Computed values

formula	symmetry	case	theory	remark	result	experiment
MgBr2	R-3m	-	PBE+D3(BJ)	-	volume 26.5 Å³/atom	-
ordered In0.5Al0.5P0.25As0.75	#25	-	DFT (PBEsol)	-	shear modulus (Hill average) 33.62 GPa; Young's modulus (Hill average) 86.34 GPa; Poisson's ratio (Hill average) 0.284; Vickers hardness (empirical estimate) 5.076 GPa; longitudinal speed of sound in a polycrystal 4.960 km/s	-
MgSn5O6	#8	+0.8% uniaxial strain along [010]	CHGNet 0.3.0 (machine-learned potential)	-	energy relative to the unstrained cell 0.326 meV/atom; uniaxial stress, positive in tension 0.703 GPa	-
KI	-	freestanding sheet, on the lattice of TlI	HSE06@PBE	-	ionization energy 6.45 eV	-
Ni3Si	#221	-	DFT (PBEsol)	-	mean Fermi velocity 1.660 10⁵ m/s; Drude plasma energy (mean over directions) 1.831 eV; resistivity times mean free path, ρλ (mean over directions) 24.58 10⁻¹⁶ Ω m²	-
α-GeTe	R3m	+3% biaxial strain in the (0001) plane	GW (G₀W₀@PBE)	-	calculated band gap 0.41 eV	unstrained GeTe (R3m): optical gap = 0.8 eV (crystalline, approximate absorption edge, probably Burstein-shifted above the true gap)
ordered In0.5Al0.5P0.5As0.5	#160	-2% biaxial strain in the (0001) plane	GFN1-xTB (tight binding)	-	lowest optical phonon at the zone centre (negative if imaginary) -26.15 cm⁻¹	-
Sr2PbTi3O9	#123	-0.5% biaxial strain in the (001) plane	DFT (r2SCAN)	doubtful: the result may have an error that comes from the set-up or the analysis	mean electron effective mass 0.65 m_e	-
GeSe	-	freestanding sheet, on the lattice of GeS	HSE06@PBE	-	calculated smallest direct gap 1.068 eV	-
ordered W0.5Mo0.5SSe	#156	+1% biaxial strain in the (0001) plane	PBE+D3(BJ)	without LO-TO splitting	highest zone-center phonon frequency 435 cm-1	-
Tl2Ga2SeTe3	Fmm2	+1.5% uniaxial strain along [100], other dimensions held	GLLB-SC	doubtful: the k-points may have missed a band edge, or a crossing of bands	calculated band gap 0.76 eV	-
In7P3Sb4	#44	+1% uniaxial strain along [100], other dimensions held	DFT (PBE)	-	energy relative to the unstrained cell 0.736 meV/atom; uniaxial stress, positive in tension 0.761 GPa	-
cubic perovskite CsPbF3	-	+1.5% uniaxial strain along [001], other dimensions held	PBE+SOC	-	calculated band gap 1.67 eV	-
Cu3TeS3Cl	#160	-	DFT (PBEsol)	doubtful	mean electronic relative permittivity 10.54; long-wavelength refractive index (mean over directions) 3.247	-
ZrWMo2N4	P2/m	-	DFT (r2SCAN)	-	formation energy -0.74 eV/atom	-
GaAl2N3	#119	-	DFT (PBEsol)	-	shear modulus (Hill average) 114.3 GPa; Young's modulus (Hill average) 287.5 GPa; elastic constant C11 390.5 GPa; elastic constant C12 49.34 GPa; elastic constant C13 155.5 GPa	-